First-principles data

- YFe4P2 in P4_2/mnm, no. 136: DFT (r2SCAN) saturation magnetic polarisation J_s 1.24 T, degree of spin polarisation at the Fermi energy -67 %
- FeRh4IrPt2 in P2/m, no. 10: DFT (r2SCAN) formation energy -0.1 eV/atom
- Tl2SrCaBr6 in R3, no. 146: r²SCAN+rVV10 shifted to the HSE06 gap static refractive index n(0) 1.88, high-frequency relative permittivity 3.52, 589 nm refractive index 1.93, optical anisotropy Δn in the long-wavelength limit 0.036, optical anisotropy Δn (589 nm) 0.040, Abbe coefficient 24
- CuTa2O6 in Pmmm, no. 47: DFT (r2SCAN) magnetic moment 0.1 Bohr magnetons per atom
- Ca2LaCu4Ga2 in C2/m: DFT (r2SCAN) average atomic basin volume of calcium from Bader analysis 14.8 Å3, average atomic basin volume of lanthanum from Bader analysis 24.9 Å3, average atomic basin volume of copper from Bader analysis 19.7 Å3, average atomic basin volume of gallium from Bader analysis 23.7 Å3
- Y3Ni8Ag in R3m: DFT (r2SCAN) magnetic moment 0.1 Bohr magnetons per atom
- BiInF6 in R-3, no. 148: DFT (r2SCAN) distance to the convex hull 52 meV atom⁻¹, atomisation energy per atom 3.90 eV/atom, ρ_calc 5.37 g/cm3, formation energy per atom including spin-orbit coupling -2.577 eV/atom
- Cu2FeSiS4 in I-42m, no. 121: DFT (r2SCAN) average QTAIM charge of Cu 0.55 e, average QTAIM charge of Fe 1.06 e, average QTAIM charge of Si 2.60 e, average QTAIM charge of S -1.19 e